DFT results

Task: estimate the r²SCAN result for dissolved Cd in Nb2N (space group P-31m) (rich limits set by the pure elements or spontaneous vacancies, ignoring other compounds) (remark: this method missed its lab check).
Answer: equilibrium activation energy of diffusion by Nb vacancies, from its most stable site (Nb-rich) 5.99 eV and equilibrium activation energy of diffusion by Nb vacancies, from its most stable site (N-rich) 4.41 eV

Task: estimate the RPBE on r2SCAN geometries result for Ge impurity in niobium(III) nitride (NbN) (space group No. 187) (rich limits set by the pure elements or spontaneous vacancies, ignoring other compounds) (remark: the same calculation in r2SCAN missed its lab check).
Answer: equilibrium activation energy of diffusion by Nb vacancies, from its most stable site (Nb-rich) 5.55 eV and equilibrium activation energy of diffusion by Nb vacancies, from its most stable site (N-rich) 3.17 eV

Q: What does r²SCAN give for Ca impurity in N3Nb4 (space group No. 139) (rich limits set by the pure elements or spontaneous vacancies, ignoring other compounds) (remark: this method missed its lab check)?
A: The equilibrium activation energy of diffusion by Nb vacancies, from its most stable site (Nb-rich) is 5.10 eV and the equilibrium activation energy of diffusion by Nb vacancies, from its most stable site (N-rich) is 3.47 eV.

Task: estimate the r²SCAN result for Pt impurity in niobium disilicide (NbSi2) (space group No. 180) (rich limits set by the pure elements or spontaneous vacancies, ignoring other compounds) (remark: this method missed its lab check; this route is in doubt).
Answer: equilibrium activation energy of diffusion by Nb vacancies, from its most stable site (Nb-rich) 10.33 eV and equilibrium activation energy of diffusion by Nb vacancies, from its most stable site (Si-rich) 6.85 eV